SnAg2BeS4 (100) (No. 121), 7.9 Å film | HSE06 hybrid DFT | mean nearest-neighbour distance 2.292 angstrom | film thickness t from the outermost nuclear positions 7.631 angstrom | separation of the closest pair of atoms 2.149 angstrom
Ga2Pd6Sc (010) (No. 12), 9.0 Å film | r2SCAN meta-GGA | mean nearest-neighbour distance 2.571 angstrom | film thickness t from the outermost nuclear positions 7.066 angstrom | separation of the closest pair of atoms 2.503 angstrom
AgScTe2 (11-20) (No. 160), 4.2 Å film | HSE06 hybrid DFT | mean nearest-neighbour distance 2.786 angstrom | film thickness t from the outermost nuclear positions 2.711 angstrom | separation of the closest pair of atoms 2.764 angstrom
InZn2AuLa (100) (No. 119), 8.7 Å film | r2SCAN meta-GGA | mean nearest-neighbour distance 2.684 angstrom | film thickness t from the outermost nuclear positions 7.031 angstrom | separation of the closest pair of atoms 2.379 angstrom
Ag3TeS3 (001) (No. 11), 8.1 Å film | r2SCAN meta-GGA | mean nearest-neighbour distance 2.447 angstrom | film thickness t from the outermost nuclear positions 6.819 angstrom | separation of the closest pair of atoms 2.387 angstrom
YbAu3 (Pmmn), (100) surface, 4.9 Å film | r2SCAN meta-GGA (remark: doubtful) | mean nearest-neighbour distance 2.927 angstrom | film thickness t from the outermost nuclear positions 3.074 angstrom | separation of the closest pair of atoms 2.882 angstrom
ZnRhSc2 (110) (No. 123), 6.8 Å film | r2SCAN meta-GGA | mean nearest-neighbour distance 2.746 angstrom | film thickness t from the outermost nuclear positions 4.651 angstrom | separation of the closest pair of atoms 2.626 angstrom
Cd4ZnS5 (R3m), (11-20) surface, 8.1 Å film | HSE06 hybrid DFT | mean nearest-neighbour distance 2.428 angstrom | film thickness t from the outermost nuclear positions 6.584 angstrom | separation of the closest pair of atoms 2.268 angstrom
Sc2SbSe (100) (No. 62), 16.9 Å film | r2SCAN meta-GGA | mean nearest-neighbour distance 2.697 angstrom | film thickness t from the outermost nuclear positions 16.10 angstrom | separation of the closest pair of atoms 2.518 angstrom
L12 PdCo3 (111), 4.1 Å film | r2SCAN meta-GGA | mean nearest-neighbour distance 2.430 angstrom | film thickness t from the outermost nuclear positions 2.547 angstrom | separation of the closest pair of atoms 2.375 angstrom
In2Sc3Te6 (010) (No. 12), 12.3 Å film | r2SCAN meta-GGA | mean nearest-neighbour distance 2.893 angstrom | film thickness t from the outermost nuclear positions 10.91 angstrom | separation of the closest pair of atoms 2.758 angstrom
In2Bi2Sb2Te9 (No. 12), two-dimensional (2D) nanosheet, 1 layer | r2SCAN+D3(BJ) | mean nearest-neighbour distance 2.974 angstrom | separation of the outermost nuclei along the surface normal 7.433 angstrom | a-axis length 4.289 angstrom | b 22.31 angstrom